Calculated properties

Calculations on an O atom (bonded to 2 In and 2 Ga; 1.77 Å from the defect) at an O vacancy holding one H (charge +1; as H on metal; the missing O was bonded to 3 Ga; nearest metals Ga at 1.6 Å, Ga at 2.1 Å, Ga at 2.7 Å, Ga at 2.8 Å and In at 3.3 Å) in amorphous InGaZnO₄ cooled from the melt at 3 K/ps with r2SCAN (remark: such values missed their lab check; a learned potential made the glass; includes a lasting rearrangement of the glass) yield a quadrupole coupling C_Q of ¹⁷O of 2.88 MHz and a field-gradient asymmetry η of 0.57.